Calculated properties

Ca5Y4Te11 (space group R-3m) was studied in r2SCAN+rVV10, where its volumetric mass density equals 4.89 g/cm^3, its formation energy ΔEcp relative to the most competing phases equals 38 meV atom⁻¹ and its cohesive energy equals 4.57 eV per atom.
tetragonal iron osmium oxide FeOs2O6 (space group P42/mnm) was studied in DFT (r2SCAN), where its volumetric mass density equals 9.21 g/cm^3, its formation energy ΔEcp relative to the most competing phases equals -14 meV atom⁻¹, its cohesive energy equals 5.48 eV per atom and its total density of states (TDOS) at EF equals 0.20 per eV per atom.